Simulation summary

According to rev-vdW-DF2, Ru(cyclo[CCHCHCHCHCH])(chd) adsorbed on Ru(0001) precovered with 3.8 CO per nm² (1.59 nm² cell, chd: 1,3-cyclohexadiene) (remark: this method missed its lab check on clean surfaces) has an E_form (ref. Ru(s), CH₄(g), H₂(g)) of 9.98 eV and an adsorption energy penalty vs. the clean surface (positive = weaker binding) of -0.16 eV.